Simulation summary

We ran transition-state theory on HSE06-D3(BJ)//r2SCAN+rVV10 on the reaction Hacac → acac* + H* (by O-H scission, opening one of the surface's Si-N bonds; Hacac = acetylacetone (enol)) on β-Si$_3$N$_4$(0001) with 6.0 × 10¹⁴ cm⁻² OH and 6.0 × 10¹⁴ cm⁻² NH (1.50 nm² slab cell, gas phase at 10 Pa) (remark: r2SCAN+rVV10 missed its lab check on sticking probabilities; the product can fall back, so it assumes a further step that takes 1 s; the slab has a lower form; with estimated vibrations) and found that its log10(net TOF / s⁻¹) at 150 °C, without competing reactions is -24.4, its log10(net TOF / s⁻¹) at 250 °C, without competing reactions is -22.5, its log10(net TOF / s⁻¹) at 350 °C, without competing reactions is -21.2 and its log10(net TOF / s⁻¹) at 450 °C, without competing reactions is -20.3. When the reaction HfCp(NMe2)3 → C11H22HfN3* + H* (by C-H scission; HfCp(NMe2)3 = (cyclopentadienyl)tris(dimethylamido)hafnium) at a full inhibitor layer of CF3COOH (bound by CF3COOH → C2O2F3* + ½ H2; 6.1 per nm²) on bare Cu(111) slab (1.48 nm² slab cell, gas phase at 10 Pa) is calculated with transition-state theory on r2SCAN+rVV10 (remark: not checked against measurements; a higher saddle may lie on the way; a surface atom is drawn up, over an unknown barrier; an unconfirmed saddle; assumes that the H is carried off; the adsorbed precursor is ionized, so this holds only at about one per cell; the inhibitors move aside, over an unknown barrier; with estimated vibrations), the log10(net TOF / s⁻¹) at 150 °C, without competing reactions is -24.4, the log10(net TOF / s⁻¹) at 250 °C, without competing reactions is -20.2 and the log10(net TOF / s⁻¹) at 350 °C, without competing reactions is -17.4. We ran transition-state theory on optB88-vdW//r2SCAN+rVV10 on the reaction Si-H* + GeCl4 → Si-Cl* + GeHCl3 on Si(100)-(2×1):H with one H per dimer atom (1.18 nm² slab cell, gas phase at 10 Pa) (remark: r2SCAN+rVV10 missed its lab check on sticking probabilities) and found that its log10(net TOF / s⁻¹) at 150 °C, without competing reactions is -9.3, its log10(net TOF / s⁻¹) at 250 °C, without competing reactions is -7.4, its log10(net TOF / s⁻¹) at 350 °C, without competing reactions is -6.1 and its log10(net TOF / s⁻¹) at 450 °C, without competing reactions is -5.1. We ran transition-state theory on r2SCAN+rVV10 on the reaction O-H* + Hf(NMe2)4 → O-Hf(NMe2)3* + HNMe2 (Hf(NMe2)4 = tetrakis(dimethylamido)hafnium) at a full inhibitor layer of (dimethylamino)trimethylsilane (bound by SiMe3(NMe2) + H* → SiC3H9* + C2H7N; 3.4 per nm²), less one molecule per cell, on non-crystalline TiO$_2$ with 4.1 surface OH groups per square nanometer (1.46 nm² slab cell, gas phase at 10 Pa) (remark: not checked against measurements; one patch of a glass that a learned potential made; with estimated vibrations) and found that its log10(net TOF / s⁻¹) at 150 °C, without competing reactions is 4.0, its log10(net TOF / s⁻¹) at 250 °C, without competing reactions is 2.4 and its log10(net TOF / s⁻¹) at 350 °C, without competing reactions is 1.1. We ran transition-state theory on optB88-vdW//r2SCAN+rVV10 on the reaction O-H* + HfCl4 → O-HfCl3* + HCl at a full inhibitor layer of methanesulfonic acid (bound by MeSO3H + OH* → CH3SO3* + H2O; 3.4 per nm²), less one molecule per cell, on non-crystalline SiO$_2$ with 4.1 surface OH groups per square nanometer (1.45 nm² slab cell, gas phase at 10 Pa) (remark: not checked against measurements; one patch of a glass that a learned potential made; the slab has a lower form; with estimated vibrations) and found that its log10(net TOF / s⁻¹) at 150 °C, without competing reactions is 3.7, its log10(net TOF / s⁻¹) at 250 °C, without competing reactions is 3.2 and its log10(net TOF / s⁻¹) at 350 °C, without competing reactions is 2.6. When the reaction [CH3S]* + MoO2Cl2 → Cl* + [CH3S]MoO2Cl at a full inhibitor layer of methanethiol (bound by MeSH + OH* → CH3S* + H2O; 4.5 per nm²), less one molecule per cell, on non-crystalline Al$_2$O$_3$ with 7.2 surface OH groups per square nanometer (1.11 nm² slab cell, gas phase at 10 Pa) is calculated with transition-state theory on r2SCAN+rVV10 (remark: not checked against measurements; one patch of a glass that a learned potential made; the slab has a lower form; with estimated vibrations), the log10(net TOF / s⁻¹) at 250 °C, without competing reactions is 1.2, the log10(net TOF / s⁻¹) at 400 °C, without competing reactions is 0.6 and the log10(net TOF / s⁻¹) at 550 °C, without competing reactions is 0.2. When the reaction [C6H6N]* + Ru(tmm)(CO)3 → [C6H6N]Ru(tmm)(CO)2* + CO (Ru(tmm)(CO)3 = tricarbonyl(trimethylenemethane)ruthenium) at a full inhibitor layer of aniline (bound by aniline → C6H6N* + ½ H2; 4.5 per nm²), less one molecule per cell, on bare TiN(100) (1.78 nm² cell, gas at 10 Pa) is calculated with transition-state theory on rev-vdW-DF2//r2SCAN+rVV10 (remark: not checked against measurements; an unconfirmed saddle; with estimated vibrations), the log10(net TOF / s⁻¹) at 150 °C, without competing reactions is -27.6, the log10(net TOF / s⁻¹) at 250 °C, without competing reactions is -22.8 and the log10(net TOF / s⁻¹) at 350 °C, without competing reactions is -19.5. We ran transition-state theory on rev-vdW-DF2//r2SCAN+rVV10 on the reaction Ru(tmm)(CO)3 → C7H5O3Ru* + H* (by C-H scission; Ru(tmm)(CO)3 = tricarbonyl(trimethylenemethane)ruthenium) at a full inhibitor layer of butanethiol (bound by BuSH → C4H9* + S* + ½ H2; 2.7 per nm²), less one molecule per cell, on bare W(110) slab (1.48 nm² slab cell, gas phase at 10 Pa) (remark: not checked against measurements; a lower path may exist; from a constrained structure, not a true saddle; no path to this product was searched; other bonds change too; the inhibitors move aside, over an unknown barrier; the top may be a constrained point on the way into the layer; with estimated vibrations) and found that its log10(net TOF / s⁻¹) at 150 °C, without competing reactions is -18.8, its log10(net TOF / s⁻¹) at 250 °C, without competing reactions is -12.7 and its log10(net TOF / s⁻¹) at 350 °C, without competing reactions is -8.5. When the reaction [C6H5N]H* + Hf(NMe2)4 → [C6H5N]Hf(NMe2)3* + HNMe2 (Hf(NMe2)4 = tetrakis(dimethylamido)hafnium) at a full inhibitor layer of aniline (bound by aniline → C6H6N* + ½ H2; 1.9 per nm²) on bare Ru(0001) (1.57 nm² cell, gas at 10 Pa) is calculated with transition-state theory on optB88-vdW//r2SCAN+rVV10 (remark: not checked against measurements; with estimated vibrations), the log10(net TOF / s⁻¹) at 150 °C, without competing reactions is 1.2, the log10(net TOF / s⁻¹) at 250 °C, without competing reactions is -0.3 and the log10(net TOF / s⁻¹) at 350 °C, without competing reactions is -1.3. When the reaction MoOCl4 → MoCl4* + O* on bare Co(0001) slab (0.84 nm² slab cell, gas phase at 10 Pa) is calculated with transition-state theory on optB88-vdW//r2SCAN+rVV10 (remark: r2SCAN+rVV10 missed its lab check on sticking probabilities; other bonds change too; the adsorbed molecule has a nearly broken bond; the path was followed in a higher electronic state; the product can fall back, so it assumes a further step that takes 1 s; with estimated vibrations), the log10(net TOF / s⁻¹) at 150 °C, without competing reactions is -2.3, the log10(net TOF / s⁻¹) at 250 °C, without competing reactions is -2.0, the log10(net TOF / s⁻¹) at 350 °C, without competing reactions is -1.8 and the log10(net TOF / s⁻¹) at 450 °C, without competing reactions is -1.6. When the reaction Ru(tmm)(CO)3 → Ru(tmm)(CO)3* (between the inhibitors; Ru(tmm)(CO)3 = tricarbonyl(trimethylenemethane)ruthenium) at a full inhibitor layer of (dimethylamino)trimethylsilane (bound by SiMe3(NMe2) → SiC5H14N* + ½ H2; 2.0 per nm²) on bare Mo(110) slab (1.54 nm² slab cell, gas phase at 10 Pa) is calculated with transition-state theory on r2SCAN+rVV10 (remark: not checked against measurements; from a constrained structure, not a true saddle; its electronic state is in doubt; the inhibitors move aside, over an unknown barrier; the top may be a constrained point on the way into the layer; with estimated vibrations), the log10(net TOF / s⁻¹) at 150 °C, without competing reactions is -3.6, the log10(net TOF / s⁻¹) at 250 °C, without competing reactions is -3.3 and the log10(net TOF / s⁻¹) at 350 °C, without competing reactions is -3.1. When the reaction C5H13O2Si* + H2 → C5H14O2Si + H* at a full inhibitor layer of trimethoxy(propyl)silane (bound by Si(nPr)(OMe)3 + H* → SiC5H13O2* + CH4O; 1.6 per nm²) on non-crystalline Ta$_2$O$_5$ with 4.7 surface OH groups per square nanometer (1.27 nm² slab cell, gas phase at 10 Pa) is calculated with transition-state theory on r2SCAN+rVV10 (remark: this method missed its lab check on layers' densities and losses; one patch of a glass that a learned potential made; the loss may only thin the layer; the slab has a lower form), the log10(net TOF / s⁻¹) at 150 °C, without competing reactions is -25.0, the log10(net TOF / s⁻¹) at 250 °C, without competing reactions is -19.7, the log10(net TOF / s⁻¹) at 350 °C, without competing reactions is -16.1 and the log10(net TOF / s⁻¹) at 450 °C, without competing reactions is -13.5. When the reaction O-[C3H9Si]* + HfCp(NMe2)3 → O-Hf(C5H5)(NMe2)2* + [C3H9Si]NMe2 (HfCp(NMe2)3 = (cyclopentadienyl)tris(dimethylamido)hafnium) at a full inhibitor layer of (dimethylamino)trimethylsilane (bound by SiMe3(NMe2) + H* → SiC3H9* + C2H7N; 2.5 per nm²) on amorphous HfO2 with 6.7 OH per nm² (1.19 nm² cell, gas at 10 Pa) is calculated with transition-state theory on ωB97M-V//r2SCAN+rVV10 (remark: not checked against measurements; a higher saddle may lie on the way; from a constrained structure, not a true saddle; one patch of a glass that a learned potential made; other bonds change too; the separated products may be too high; the true top may be higher; with estimated vibrations), the log10(net TOF / s⁻¹) at 150 °C, without competing reactions is -25.5, the log10(net TOF / s⁻¹) at 250 °C, without competing reactions is -22.0 and the log10(net TOF / s⁻¹) at 350 °C, without competing reactions is -19.6. We ran transition-state theory on ωB97M-V//r2SCAN+rVV10 on the reaction O-H* + HfCp2Me2 → O-Hf(C5H5)2Me* + CH4 (HfCp2Me2 = bis(cyclopentadienyl)dimethylhafnium) on m-ZrO$_2$($\bar{1}$11) hydroxylated with 4.5 bridging OH nm⁻² (1.33 nm² slab cell, gas phase at 10 Pa) (remark: r2SCAN+rVV10 missed its lab check on sticking probabilities; includes a rearrangement of the surface) and found that its log10(net TOF / s⁻¹) at 150 °C, without competing reactions is 4.0, its log10(net TOF / s⁻¹) at 250 °C, without competing reactions is 3.2, its log10(net TOF / s⁻¹) at 350 °C, without competing reactions is 2.4 and its log10(net TOF / s⁻¹) at 450 °C, without competing reactions is 1.8. We ran transition-state theory on r2SCAN+rVV10 on the reaction MoO2Cl2 → MoO2Cl* + Cl* at a full inhibitor layer of 3-hexyne (bound by hexyne → C6H9* + H*; 2.6 per nm²), less one molecule per cell, on clean (001) surface of C54-type TiSi$_2$ (1.57 nm² slab cell, gas phase at 10 Pa) (remark: not checked against measurements; the product can fall back, so it assumes a further step that takes 1 s; the slab has a lower form; with estimated vibrations) and found that its log10(net TOF / s⁻¹) at 250 °C, without competing reactions is -10.4, its log10(net TOF / s⁻¹) at 400 °C, without competing reactions is -8.0 and its log10(net TOF / s⁻¹) at 550 °C, without competing reactions is -6.6. We ran transition-state theory on ωB97M-V//r2SCAN+rVV10 on the reaction Ge-H* + SiH3Cl → Ge-SiH3* + HCl on Ge(100)-(2×1):H with one H per dimer atom (1.28 nm² slab cell, gas phase at 10 Pa) (remark: r2SCAN+rVV10 missed its lab check on sticking probabilities; with estimated vibrations) and found that its log10(net TOF / s⁻¹) at 150 °C, without competing reactions is -17.2, its log10(net TOF / s⁻¹) at 250 °C, without competing reactions is -13.6, its log10(net TOF / s⁻¹) at 350 °C, without competing reactions is -11.1 and its log10(net TOF / s⁻¹) at 450 °C, without competing reactions is -9.2.